Simulation summary

Formula & Symmetry & Case & Functional & Remark & Result \\
\hline
C$_{20}$H$_{16}$Br$_{2}$ & P-1 & P = 4.5 GPa & r2SCAN+D3(BJ) & doubtful & direction-averaged hole mass m$_{h}$ (harmonic mean) 2.067 m0 \\
Ba$_{2}$RuPbS$_{6}$ & P4/mmm & P = 4 GPa & r2SCAN+SOC & - & net spin moment 0.3 μ_B/atom \\
Pd$_{3}$Nb$_{2}$S$_{8}$ & P-3m1 & - & r2SCAN+SOC & - & electron effective mass 1.42 m0 \\
Hf$_{2}$SnS$_{4}$Se$_{2}$ & P3m1 & P = 2 GPa & r2SCAN+rVV10 & - & electron effective mass 0.48 m0 \\
ordered GaTe$_{0.5}$Se$_{0.5}$ & P-3m1 & P = 4 GPa & HSE06+D3 & - & unit-cell parameter a 3.830 Å; unit cell dimension c 31.30 Å; crystallographic density D$_{x}$ 5.781 g/cm3; mean nearest-neighbour (NN) spacing 2.465 Å; minimum first-shell coordination distance d$_{min}$ of Se 2.464 Å; first-shell Se bond distance (max.) 2.466 Å \\
SnTi$_{3}$C$_{2}$Se$_{2}$ & P3m1 & P = 4 GPa & SevenNet-0 (machine-learned potential) & - & cell volume per atom 15 Å3/atom \\
Zr$_{6}$ZnBi$_{2}$ & P-62m & - & r2SCAN meta-GGA & - & cell volume per atom 23 Å3/atom \\
InF3 & R-3c & -1% biaxial strain in the (0001) plane & r2SCAN meta-GGA & - & electron effective mass 0.50 m0 \\